Simulation summary

crystal	system	theory	remark	result
the aqueous cleavage of the Si-O bond of Si(CH3)(OH)2-OSi(OH)3 (a cluster model of a low-k organosilicate) by water	3 further explicit waters, in pure water, associative path	PBE0-D3(BJ)/SMD//B3LYP-D4	this method missed its lab check; in ωB97M-V/SMD it lies below a neighboring minimum, so is no barrier from that side	G(TS1) − ΣG(isolated reactants) at 25 °C (Si–O bond formation and 2 H transfers) 90.7 kJ/mol; relative Gibbs energy of TS2 (Si-O cleavage and H transfer, 25 °C, separated reactants = 0) 97.1 kJ/mol
wet-etch step in which aqueous OH⁻ breaks the Ge-H bond of SiGe (modeled as the cluster GeH(SiH3)F-H)	3 added explicit waters, c(etchant) = 1 mol/L, along the associative path	DLPNO-CCSD(T)/CBS//B3LYP-D4 plus ωB97M-V/SMD solvation	this method missed its lab check; no saddle was found, so a constrained structure stands in for it	Gibbs free energy of the first transition state (Ge-O bond formation) relative to the separated reactants at 25 °C 41.9 kJ/mol
the aqueous cleavage of the Ge-Si bond of GeH2(SiH3)-SiH3 (a cluster model of SiGe) by NH2O⁻	3 further explicit waters, etchant at 1 mol/L, direct path with no adduct	PBE0-D3(BJ)/SMD//B3LYP-D4	this method missed its lab check; no saddle was found, so a constrained structure stands in for it	ΔG(TS1) vs. separated reactants (Ge-O forms, Ge-Si breaks, 25 °C) 116.5 kJ/mol
aqueous Ge-Si scission with F⁻ as the etching species (Ge(OH)2F-SiH3 cluster for SiGe)	3 added explicit waters, c(etchant) = 1 mol/L, along the associative path	r²SCAN-D4/SMD//B3LYP-D4	this method missed its lab check; in ωB97M-V/SMD it lies below a neighboring minimum, so is no barrier from that side	Gibbs free energy of the first transition state (Ge-F bond formation) relative to the separated reactants at 25 °C 4.2 kJ/mol; Gibbs energy ΔG of transition state 3 (hydrogen transfer step) with respect to infinitely separated reactants at 25 °C 134.2 kJ/mol
Ge–Si oxidation by HO2⁻(aq) in SiGe modeled as the GeH2(SiH3)-SiH3 cluster	explicit solvation by 2 extra waters, 1 molar etchant, oxidation in more than one elementary step	DLPNO-CCSD(T)/CBS//B3LYP-D4 plus ωB97M-V/SMD solvation	this method missed its lab check; the vibrations don't confirm a saddle	Gibbs free energy of the first transition state (Si-O bond formation) relative to the separated reactants at 25 °C 36.6 kJ/mol
aqueous cleavage of the Sn-O bond of Sn(CH3)(OH)2-OSn(OH)2CH3 (a cluster model of a tin-oxo resist) by F⁻	3 added explicit waters, c(etchant) = 1 mol/L, via initial addition of the new group to the metal	ωB97M-V/C-PCM//B3LYP-D4	this method missed its lab check; in ωB97M-V/SMD it lies below a neighboring minimum, so is no barrier from that side; includes the metal's uptake of water; the metal may hold too few waters; forms with a further bridge, which can be much lower, were left out	Gibbs free energy of the first transition state (Sn-F bond formation) relative to the separated reactants at 25 °C 5.6 kJ/mol
the aqueous cleavage of the Ge-H bond of Ge(GeH3)2F-H (a cluster model of germanium) by water	3 further explicit waters, in pure water, associative path	ωB97M-V/C-PCM//B3LYP-D4	this method missed its lab check; no saddle was found, so a constrained structure stands in for it	Gibbs free energy of the first transition state (Ge-O bond formation) relative to the separated reactants at 25 °C 33.6 kJ/mol
aqueous-phase water attack that cleaves the Si-O bond of a low-k carbon-doped oxide model (the Si(CH3)2(OH)-OSi(OH)3 cluster)	associative pathway in pure water, 3 extra explicit H2O	r²SCAN-D4/SMD//B3LYP-D4	this method missed its lab check; in ωB97M-V/SMD it lies below a neighboring minimum, so is no barrier from that side	G(TS1) − ΣG(isolated reactants) at 25 °C (Si–O bond formation and 2 H transfers) 100.1 kJ/mol; Gibbs energy ΔG of transition state 2 (transfer of hydrogen) relative to the infinitely separated reactants at 25 °C 104.3 kJ/mol